tetragonal Y5Bi4Te (No. 87), neutral Y-on-Bi antisite (Y_Bi), 30-atom host supercell, chemical potentials taken from the elemental phases by r2SCAN (remark: doubtful) => ΔEf 5.3 eV
trigonal Fe2Co (No. 164), (10-10) facet, thickness t = 10.3 Å by r2SCAN => electronic DOS in a window of about ±0.2 eV centered on the Fermi energy 0.433 states/eV per atom, spin polarization near the Fermi level -40.36 %, highest spin magnetic moment among all atomic sites 3.123 μ_B
cubic Mn4Ru8Sb3As (No. 221) by MACE-MPA-0 (machine-learned potential) => polycrystalline shear modulus in the Voigt-Reuss-Hill approximation 77.43 GPa, E_VRH 207.7 GPa, ω_max(Γ) of the simulation cell 230.3 cm-1, alloy formation enthalpy from the Fm-3m parent compounds MnRu2Sb and MnRu2As 3.159 meV/atom, νH 0.341, speed of sound (longitudinal, polycrystalline) 5.583 km s⁻¹
triclinic SnGe7SeTe7 (No. 1), In at the Ge position (In_Ge) (site 4 of 7), 1/14 substitution by HSE06 => theoretical E_gap (HOMO-LUMO) 0.000 eV
cubic Sc2IrCo (No. 225), neutral Co-on-Ir antisite (Co_Ir), 32-atom supercell by r2SCAN => electronic DOS in a window of about ±0.4 eV centered on the Fermi energy 0.410 states/eV per atom, spin polarization near the Fermi level -9.32 %, net spin magnetization integrated over the cell 3.132 μ_B, highest spin magnetic moment among all atomic sites 1.282 μ_B
tetragonal TaNbC2 (No. 129), neutral C monovacancy (V_C) (next to 5 Nb and 1 Ta), 32-atom supercell by HSE06 => electronic DOS in a window of about ±0.4 eV centered on the Fermi energy 0.258 states/eV per atom
tetragonal TiMo8 (No. 139) by PET-OMat-S (machine-learned potential) => compression modulus 233 GPa
tetragonal NpCu2Ge2 (No. 139), (100) facet, thickness t = 6.0 Å by r2SCAN (remark: doubtful: the cells may be in different spin or electronic states, so their differences needn't come from the stated change) => surface energy 1.3 J/m^2
monoclinic NbVO5 (No. 11), (010) facet, thickness t = 9.2 Å by N12 => ionisation energy 6.6 eV
tetragonal La2Pd4As3Te (No. 115), Bi at the As position (Bi_As) (4-fold site), 16.7% Bi doping by rev-vdW-DF2 => electronic DOS in a window of about ±0.4 eV centered on the Fermi energy 0.445 states/eV per atom
hexagonal Y2IrGa3 (No. 194), (10-10) facet, thickness t = 14.1 Å by HSE06 => electronic DOS in a window of about ±0.2 eV centered on the Fermi energy 0.360 states/eV per atom
monoclinic Au2Cu3Al2 (No. 12) by r²SCAN+SOC => electronic DOS in a window of about ±0.2 eV centered on the Fermi energy 0.256 states/eV per atom